Calculated properties

| Crystal | Space group | Case | Method | Remark | Result | measured |
|---|---|---|---|---|---|---|
| TiMo₃N₄ | P6̄m2, #187 | +3% biaxial strain in the (11-20) plane | LAK | - | density of states within about 0.2 eV of the Fermi level 0.417 states/eV per atom | - |
| Ti₃NiSi₄ | Pm, #6 | +1.5% uniaxial strain along [001], other dimensions held | DFT-r2SCAN | - | density of states within about 0.2 eV of the Fermi level 0.545 states/eV per atom | - |
| B1 NbC | - | - | DFT (LDA) | - | density of states within about 0.2 eV of the Fermi level 0.353 states/eV per atom; mean Fermi velocity 8.309 10⁵ m/s | - |
| Hf₂RuNiSi₂ | R3̄m, #166 | - | DFT-PBEsol | doubtful | density of states within about 0.2 eV of the Fermi level 0.277 states/eV per atom | - |
| Fe₃CoPdAu | Amm2, #38 | on the lattice of Fe3CoPdNi | DFT-PBE | - | density of states within about 0.2 eV of the Fermi level 0.625 states/eV per atom; spin polarisation near the Fermi level -55.48 %; largest spin moment on one atom 2.752 μB | - |
| LaPdBiSb | P4/nmm, #129 | on the lattice of LaAgBiSb | DFT-PBE | - | density of states within about 0.2 eV of the Fermi level 0.745 states/eV per atom | - |
| rock-salt SiC | Fm3̄m, #225 | - | DFT-PBE | - | density of states within about 0.2 eV of the Fermi level 0.139 states/eV per atom | - |
| Nb₂MoReSeS₇ | - | two-dimensional crystal, +1.5% biaxial strain in its plane | GFN1-xTB (tight binding) | - | density of states within about 0.2 eV of the Fermi level 0.488 states/eV per atom; energy relative to the unstrained cell 3.618 meV/atom; mean in-plane stress, positive in tension 1.242 N/m | - |
| CoB | Cmcm, #63 | - | DFT-r2SCAN | - | density of states within about 0.2 eV of the Fermi level 0.318 states/eV per atom; mean Fermi velocity 3.367 10⁵ m/s | - |
| half-Heusler NiMnSb | F4̄3m, #216 | +2.4% uniaxial strain along [001] | DFT-PBEsol | - | density of states within about 0.2 eV of the Fermi level 0.246 states/eV per atom; mean Fermi velocity 8.001 10⁵ m/s; spin polarisation near the Fermi level 94.02 %; largest spin moment on one atom 3.530 μB; energy relative to the unstrained cell 3.459 meV/atom; uniaxial stress, positive in tension 2.890 GPa | unstrained NiMnSb (half-Heusler, F-43m): ordered moment 3.85 μB (for Mn, spin moment only, XMCD sum rules) |
| RhPtO₄ | Cmmm, #65 | - | DFT-PBEsol | - | density of states within about 0.2 eV of the Fermi level 0.653 states/eV per atom | - |
| PtCu₄ | R3̄m, #166 | +1.5% biaxial strain in the (0001) plane | DFT (LDA) | - | density of states within about 0.2 eV of the Fermi level 0.348 states/eV per atom | - |
| hcp Ta | - | - | TPSS | - | density of states within about 0.2 eV of the Fermi level 1.302 states/eV per atom | - |
| B2 RuAl | Pm-3m | - | DFT-PBE | - | density of states within about 0.2 eV of the Fermi level 0.771 states/eV per atom; mean Fermi velocity 5.673 10⁵ m/s | - |
| InAl₂ | I4/mmm, #139 | at 8 GPa | DFT (LDA) | - | density of states within about 0.2 eV of the Fermi level 0.395 states/eV per atom | - |
| NiFe | P-6m2 | - | DFT-PBE | - | density of states within about 0.2 eV of the Fermi level 0.879 states/eV per atom; mean Fermi velocity 3.276 10⁵ m/s; spin polarisation near the Fermi level -58.84 %; largest spin moment on one atom 2.524 μB | Fe0.5Ni0.5 (alloy, Fm-3m): ordered moment 2.54 μB (single crystal, for Fe, 300 K, disordered, neutron scattering) |